Calculated properties

According to r2SCAN, Sc2Fe2SiP (Pmc21) has a magnetization M of 0.7 μB per atom.
According to r2SCAN, FeCoRhZn (F-43m) has a magnetization M of 1.2 μB per atom.
At the r2SCAN level, Bi2Si2O7 (P21/c) shows a magnetization M of 0.0 μB per atom.
According to r2SCAN, K2Fe3Se4 (Ibam) has a magnetization M of 0.0 μB per atom.
According to r2SCAN, Fe2PtGa (F-43m) has a magnetization M of 1.4 μB per atom.
At the r2SCAN level, rhombohedral BaBiO3 (R-3) shows a magnetization M of 0.0 μB per atom.
At the r2SCAN level, MoReB4 (P-6m2) shows a magnetization M of 0.0 μB per atom.
According to r2SCAN, Pd6Al2B (P-62m) has a magnetization M of 0.0 μB per atom.